We ran harmonic transition-state theory on optB88-vdW//rev-vdW-DF2 on the reaction SiH* → H* + Si* on Ir(100) (remark: the same calculation in rev-vdW-DF2 missed its lab check on barriers) and found that its log10(kf/s⁻¹) at 200 °C is 4.8, its log10(kf/s⁻¹) at 300 °C is 6.2, its log10(kf/s⁻¹) at 400 °C is 7.3 and its log₁₀(k_−1/s⁻¹), reverse step, per site with θ = 1 for each reacting adsorbate, T = 300 °C is 5.1.
When the reaction Rh(Me-amd)(CO)2* + H* → Rh(CO)2* + HMe-amd* on Rh(111) precovered with 10.2 H per nm² (1.57 nm² cell, HMe-amd: N,N'-dimethylacetamidine, Me-amd: N,N'-dimethylacetamidinate) is calculated with harmonic transition-state theory on r2SCAN+rVV10//rev-vdW-DF2 (remark: the same calculation in rev-vdW-DF2 missed its lab check on clean surfaces' barriers; a ligand is bound by another atom than usual; the barrier may be far too high, as the path may not begin at the reactant's lowest pose; DFT didn't follow the whole path; the slab's lower magnetic state isn't used; may be too fast, as any rise to the separated fragments isn't counted), the log10(kf/s⁻¹) at 200 °C, per site at unit coverages is 0.3, the log10(kf/s⁻¹) at 300 °C, per site at unit coverages is 2.7 and the log10(kf/s⁻¹) at 400 °C, per site at unit coverages is 4.3.
When the dissociation of adsorbed SiI2OH into adsorbed SiI2 and OH on Si-terminated hexagonal MoSi2(10-11) is calculated with harmonic transition-state theory on rev-vdW-DF2 (remark: this method missed its lab check on barriers), the log10(kf/s⁻¹) at 200 °C is 11.7, the log10(kf/s⁻¹) at 300 °C is 12.0 and the log10(kf/s⁻¹) at 400 °C is 12.1.
When the surface dissociation step SiHCl3* + * → SiHCl2* + Cl* on Si/Ti-terminated Ti5Si3(0001) is calculated with harmonic transition-state theory on optB88-vdW//rev-vdW-DF2 (remark: the same calculation in rev-vdW-DF2 missed its lab check on barriers; the program warned about an electronic state; the saddle has no imaginary mode on a rigid slab; the barrier may be too low, as DFT didn't follow the whole path; it probably has a faster way to split), the log10(kf/s⁻¹) at 200 °C is 12.6, the log10(kf/s⁻¹) at 300 °C is 12.7, the log10(kf/s⁻¹) at 400 °C is 12.8 and the log₁₀(k_−1/s⁻¹), reverse step, per site with θ = 1 for each reacting adsorbate, T = 300 °C is -3.4.